compound  symmetry  functional  remark  magnetic moment [μB/atom]
Y2Rh3Si5  Ibam  r2SCAN meta-GGA  -  0.00
orthorhombic NbOsB  Pmma  r2SCAN meta-GGA  -  0.00
Prussian blue analogue K2NiFe(CN)6  -  r2SCAN meta-GGA  the magnetic order is undecided  0.12
hexagonal HoAl3C3  P63/mmc  DFT (PBE)  4f moments left out  0.00
cubic Cs2PbMnF6  Fm-3m  r2SCAN+U  -  0.00
monoclinic ordered Cs0.5Rb0.5CrCl3  P21  r2SCAN meta-GGA  -  0.00
orthorhombic CsTiCl4  Cmcm  r2SCAN+U+rVV10  -  0.00
orthorhombic Mn2Ru  Pnma  r2SCAN meta-GGA  -  0.00
rhombohedral KRhO2  R-3m  r2SCAN meta-GGA  -  0.00
trigonal PaPtSi  P3m1  r2SCAN meta-GGA  -  0.00
Cs3VTe4  I-43m  r2SCAN meta-GGA  -  0.00
cubic Cs2TcI6  Fm-3m  r2SCAN meta-GGA  -  0.00